the reaction Ru(CH3)Cp(CO)2(g) + 3 HCHO(g) → Ru(s) + 3 C2H2(g) + 5 CO(g) + 4 H2(g) was studied in ωB97M-V with measured sublimation enthalpies (remark: this method missed its lab check), where its reaction enthalpy at 298 K equals 6.80 eV.